With r2SCAN+rVV10//rev-vdW-DF2, we obtain for CH$_2$CH$_2$OH adsorbed on Mo(110) with an I precoverage of 5.3 nm⁻² (1.12 nm² cell) (remark: the same calculation in rev-vdW-DF2 missed its lab check on clean surfaces) a formation energy (against CH4(g), H2O(g) and H2(g)) of 1.71 eV and a change in adsorption energy from the clean surface (positive if weaker) of 0.80 eV.